Computed values

DFT (PBEsol) predicts that SnGe3S4 (Pm) has an average nearest-neighbor distance around S (CN = 6) of 2.756 Å.